We ran r2SCAN on one added atom of ruthenium in palladium silicide [P6̄2m, no. 189] (on a Pd site, having kicked out the Pd atom) and found that its Bader charge on Ru is -0.62 e, its atomic magnetic moment of ruthenium is 0 μ_B, its defect relaxation volume is 17.3 Å3, its minimum Ru-Si distance is 2.34 angstrom and its minimum Ru-Pd distance is 2.90 angstrom.

When Ru migration by the interstitial mechanism in Ni3Si [Pm-3m] is calculated with r2SCAN, the Bader charge on Ru in the most stable configuration is -0.31 e, the Ru magnetic moment in the lowest-energy configuration is 0.15 μ_B, the ground-state relaxation volume is 23.0 Å3, the minimum Ru-Si distance in the ground state is 2.50 angstrom and the minimum Ru-Ni distance in the ground state is 2.54 angstrom.